Simulation summary

DFT (LDA) predicts that MnRuS4 (space group Cmmm) (remark: not the ground state) has a density of electronic states g(E) within roughly 0.2 eV on either side of the Fermi level of 0.873 states/eV per atom, a spin polarisation in the vicinity of the Fermi level of -20.39 % and a largest atomic spin magnetic moment of 1.459 μ_B.
PBE+D3(BJ) gives Sn3S2Se4 (space group P3m1) (under uniaxial strain of -0.75% in the [1-100] direction) an atomic volume of 24 Å³ per atom.